First-principles data

bare TiN(100) versus amorphous Si3N4 with 4.3 NH2 and 4.3 NH per nm², initial uptake of bis(ethylcyclopentadienyl)ruthenium after the inhibitor butyltrihydroxysilane (100 Pa; a full layer wherever it stays), precursor at 10 Pa by transition-state theory on rev-vdW-DF2//r²SCAN+rVV10 (no better than guessing on published processes) (remark: this method missed its lab check on sticking probabilities; first steps on ideal surfaces, not a film's selectivity; one patch of a glass that a learned potential made; the slab has a lower form; this approach missed its lab check on selectivity; uptake on Si3N4 may be too high; uptake on TiN(100) may be too low) → decades of uptake selectivity, TiN(100) over Si3N4, at 150 °C -73.1, decades of uptake selectivity, TiN(100) over Si3N4, at 250 °C -59.0, decades of uptake selectivity, TiN(100) over Si3N4, at 350 °C -49.5